Simulation summary

Q: What does mTASK give for trigonal AgC2N3 (uniaxial [1-100] strain of +2%)?
A: The calculated band-gap energy is 4.7 eV.